Computed values

| compound | symmetry | system | functional | remark | result |
|---|---|---|---|---|---|
| Cu2GeS3 | Imm2 | +4.5% biaxial strain in the (100) plane, other dimensions held | GGA-PBEsol | - | density of states within about 0.2 eV of the Fermi level 0.116 states/eV per atom; energy relative to the unstrained cell 39.58 meV/atom; mean in-plane stress, positive in tension 7.168 GPa |
| YFeO3 | Imma | - | r²SCAN | - | density of states within about 0.2 eV of the Fermi level 0.125 states/eV per atom; spin polarisation near the Fermi level -37.40 %; largest spin moment on one atom 4.141 μB; energy relative to the R-3c structure -12.94 meV/atom |
| VHf2TaSi4 | Pmmm | at 6 GPa | GGA-PBEsol | - | density of states within about 0.2 eV of the Fermi level 0.487 states/eV per atom |
| Ca2MgCu4Ga3 | P-4m2 | - | r2SCAN+SOC | - | density of states within about 0.2 eV of the Fermi level 0.432 states/eV per atom |
| TiAsSe4 | P2/m | in the unit cell of TiAsS4 | r2SCAN+D3(BJ) | - | density of states within about 0.2 eV of the Fermi level 0.373 states/eV per atom |
| BaAg2MnS4 | I222 | - | GGA-PBEsol | - | density of states within about 0.2 eV of the Fermi level 0.372 states/eV per atom; spin polarisation near the Fermi level 86.34 %; largest spin moment on one atom 2.852 μB |
| CoPtRu2Si5 | P3m1 | - | HSE | - | density of states within about 0.2 eV of the Fermi level 0.249 states/eV per atom |
| W5Mn | Cmmm | - | r²SCAN | - | density of states within about 0.2 eV of the Fermi level 0.573 states/eV per atom; spin polarisation near the Fermi level 41.46 %; largest spin moment on one atom 2.694 μB |
| argentous oxide | R-3m | (0001) plane strained biaxially by +1.2% | r2SCAN+rVV10 | - | density of states within about 0.2 eV of the Fermi level 0.640 states/eV per atom |
| Hf4VMoN4 | Cm | - | r²SCAN | - | density of states within about 0.2 eV of the Fermi level 0.388 states/eV per atom |
| Ti2Se3 | R-3m | uniaxial [11-20] strain of +2%, laterally clamped | optB88-vdW | - | density of states within about 0.2 eV of the Fermi level 1.036 states/eV per atom; energy relative to the unstrained cell 2.411 meV/atom; uniaxial stress, positive in tension 2.062 GPa |
| Pd2Ni | P-3m1 | - | r2SCAN+rVV10 | - | density of states within about 0.2 eV of the Fermi level 0.790 states/eV per atom; mean Fermi velocity 4.061 10⁵ m/s; spin polarisation near the Fermi level -68.58 %; largest spin moment on one atom 1.141 μB |
| SrLa2Cu3Ag3 | P-62m | uniaxial strain ε = -0.8% along [11-20] | r²SCAN | - | density of states within about 0.2 eV of the Fermi level 0.620 states/eV per atom; energy relative to the unstrained cell 0.174 meV/atom; uniaxial stress, positive in tension -0.307 GPa |
| Cr6InSi | Pm-3 | (001) plane strained biaxially by +1% | GGA-PBEsol | - | density of states within about 0.2 eV of the Fermi level 0.631 states/eV per atom; energy relative to the unstrained cell 3.199 meV/atom; mean in-plane stress, positive in tension 4.184 GPa |
| Ir3Rh5 | P4/mmm | - | HSE | - | density of states within about 0.2 eV of the Fermi level 0.708 states/eV per atom |
| La2ZnSb4 | P-4m2 | in the unit cell of Y2ZnSb4 | MS0 | - | density of states within about 0.2 eV of the Fermi level 0.330 states/eV per atom |
| NiAgCu5 | R3m | +2% biaxial strain in the (0001) plane | DFT-LDA | - | density of states within about 0.2 eV of the Fermi level 0.449 states/eV per atom |
| Ti4AlC2O | P-6m2 | - | r2SCAN+rVV10 | - | density of states within about 0.2 eV of the Fermi level 0.358 states/eV per atom |
| TaHfW4 | C2/m | on the lattice of TaNbW4 | r²SCAN | - | density of states within about 0.2 eV of the Fermi level 0.590 states/eV per atom |
| Ti2W2C3 | R-3m | - | r²SCAN | - | density of states within about 0.2 eV of the Fermi level 0.491 states/eV per atom |
| Co2NiAl | Fm-3m | -1.6% uniaxial strain along [111] | BEEF-vdW | - | density of states within about 0.2 eV of the Fermi level 0.820 states/eV per atom; mean Fermi velocity 2.549 10⁵ m/s; spin polarisation near the Fermi level -41.74 %; largest spin moment on one atom 1.109 μB; energy relative to the unstrained cell 3.469 meV/atom; uniaxial stress, positive in tension -5.953 GPa |
| ScSbS | P4/nmm | - | WC | doubtful: the k-mesh, or the interpolation on it, may be too coarse | density of states within about 0.2 eV of the Fermi level 0.076 states/eV per atom |
| BiVO3 | R3c | - | LAK | - | density of states within about 0.2 eV of the Fermi level 0.547 states/eV per atom; spin polarisation near the Fermi level 100 %; largest spin moment on one atom 1.866 μB |
| RuPdGe2Si2 | R-3m | in the unit cell of RuNiGe2Si2 | GGA-PBEsol | - | density of states within about 0.2 eV of the Fermi level 0.366 states/eV per atom |
| Cu3NiAl6 | Amm2 | - | r²SCAN | - | density of states within about 0.2 eV of the Fermi level 0.353 states/eV per atom |
| AgAl2Se4 | P-42m | in the unit cell of AgAl2Te4 | r²SCAN | - | density of states within about 0.2 eV of the Fermi level 0.927 states/eV per atom; shear modulus (Hill average) 11.39 GPa; Young's modulus (Hill average) 25.76 GPa; elastic constant C11 28.85 GPa; elastic constant C12 9.68 GPa; elastic constant C13 3.46 GPa |
| W2RuPt | P4/mmm | - | r2SCAN-L | doubtful | density of states within about 0.2 eV of the Fermi level 0.489 states/eV per atom |
| HfPd7 | Fm-3m | - | OFR2 | - | density of states within about 0.2 eV of the Fermi level 0.893 states/eV per atom |
| RhPt5 | P4/mmm | (001) plane strained biaxially by +4.5% | r2SCAN+rVV10 | - | density of states within about 0.2 eV of the Fermi level 1.751 states/eV per atom |
| NiAs-type niobium monosulfide | - | uniaxial strain ε = -3% along [1-100] | GGA-PBEsol | - | density of states within about 0.2 eV of the Fermi level 0.642 states/eV per atom; mean Fermi velocity 5.331 10⁵ m/s; energy relative to the unstrained cell 7.641 meV/atom; uniaxial stress, positive in tension -5.675 GPa |
| Ti6Bi2O | C2/m | - | GGA-PBEsol | - | density of states within about 0.2 eV of the Fermi level 0.886 states/eV per atom; shear modulus (Hill average) 37.84 GPa; Young's modulus (Hill average) 102.7 GPa; Poisson's ratio (Hill average) 0.357; longitudinal speed of sound in a polycrystal 4.651 km/s; transverse speed of sound in a polycrystal 2.192 km/s |
| NbSi2O6 | P-31m | - | SCAN+rVV10 | - | density of states within about 0.2 eV of the Fermi level 0.619 states/eV per atom |